Simulation summary

[evGW0@PBEsol] O1-NiO2: calculated widest gap near the Fermi level = 2.014 eV, calculated gap between filled and empty levels = 2.014 eV
[r²SCAN] CaAcOsO6 (P312, #149), Br replacing O, 1 of 18 replaced (remark: doubtful: two programs disagree under PBEsol): largest spin moment on one atom = 1.165 μB